1. gaseous Sn(O2CH), name: (formato)tin: binary-encounter-Bethe (BEB) theory on G0W0 levels//ωB97X-D3(BJ) (remark: this method missed its lab check) total electron ionization (EI) cross-section maximum 9.41 Å²
2. gaseous WCl5(AsH3), name: (arsine)pentachlorotungsten: binary-encounter-Bethe (BEB) theory on G0W0 levels//ωB97X-D3(BJ) (remark: not checked against measurements) total electron ionization (EI) cross-section maximum 28.1 Å², peak position of the electron-impact ionization cross section 66 eV
3. gaseous Al(nBu)Cl2, name: butyldichloroaluminium: binary-encounter-Bethe (BEB) theory on Hartree-Fock orbitals with an ωB97M-V threshold (remark: this method missed its lab check) total electron ionization (EI) cross-section maximum 18.9 Å²
4. gaseous AlH2(nBu), name: butyldihydridoaluminium: binary-encounter-Bethe (BEB) theory on Hartree-Fock orbitals with an ωB97M-V threshold (remark: this method missed its lab check) total electron ionization (EI) cross-section maximum 14.5 Å²
5. gaseous Ir(OAc)2, name: bis(acetato)iridium: binary-encounter-Bethe (BEB) theory on G0W0 levels//ωB97X-D3(BJ) (remark: not checked against measurements) total electron ionization (EI) cross-section maximum 22.9 Å², peak position of the electron-impact ionization cross section 82 eV
6. gaseous HfMeCl2, name: dichloro(methyl)hafnium: binary-encounter-Bethe (BEB) theory on G0W0 levels//ωB97X-D3(BJ) (remark: not checked against measurements) total electron ionization (EI) cross-section maximum 15.0 Å², peak position of the electron-impact ionization cross section 66 eV
7. gaseous SnMeF3, name: trifluoro(methyl)tin: binary-encounter-Bethe (BEB) theory on Hartree-Fock orbitals with an ωB97M-V threshold (remark: this method missed its lab check) total electron ionization (EI) cross-section maximum 8.06 Å²
8. gaseous Co(acac)(C2H4), name: (acetylacetonato)(ethylene)cobalt: binary-encounter-Bethe (BEB) theory on G0W0 levels//ωB97X-D3(BJ) (remark: not checked against measurements) total electron ionization (EI) cross-section maximum 25.7 Å², peak position of the electron-impact ionization cross section 84 eV
9. gaseous AsClBr, name: bromochloroarsenic: binary-encounter-Bethe (BEB) theory on Hartree-Fock orbitals with an ωB97M-V threshold (remark: this method missed its lab check) total electron ionization (EI) cross-section maximum 10.7 Å²
10. gaseous Mg(O2CH), name: (formato)magnesium: binary-encounter-Bethe (BEB) theory on G0W0 levels//ωB97X-D3(BJ) (remark: this method missed its lab check) total electron ionization (EI) cross-section maximum 7.89 Å²
11. gaseous Cr(CO)5(PH3), name: pentacarbonyl(phosphine)chromium: binary-encounter-Bethe (BEB) theory on Hartree-Fock orbitals with an ωB97M-V threshold (remark: not checked against measurements; its ionization threshold is unsure) total electron ionization (EI) cross-section maximum 20.5 Å², peak position of the electron-impact ionization cross section 92 eV
12. gaseous InMe3(NMe3), name: trimethyl(trimethylamine)indium: binary-encounter-Bethe (BEB) theory on G0W0 levels//ωB97X-D3(BJ) (remark: this method missed its lab check) total electron ionization (EI) cross-section maximum 26.5 Å²
13. gaseous Ni(PH3), name: (phosphine)nickel: binary-encounter-Bethe (BEB) theory on G0W0 levels//ωB97X-D3(BJ) (remark: not checked against measurements) total electron ionization (EI) cross-section maximum 11.6 Å², peak position of the electron-impact ionization cross section 81 eV
14. gaseous PH(NHMe)2, name: bis(methylamino)phosphine: binary-encounter-Bethe (BEB) theory on Hartree-Fock orbitals with an ωB97M-V threshold (remark: this method missed its lab check) total electron ionization (EI) cross-section maximum 14.1 Å²
15. gaseous NH2I, name: iodoamine: binary-encounter-Bethe (BEB) theory on Hartree-Fock orbitals with an ωB97M-V threshold (remark: this method missed its lab check) total electron ionization (EI) cross-section maximum 7.75 Å²
16. gaseous AlMeF2, name: difluoro(methyl)aluminium: binary-encounter-Bethe (BEB) theory on G0W0 levels//ωB97X-D3(BJ) (remark: this method missed its lab check) total electron ionization (EI) cross-section maximum 7.61 Å²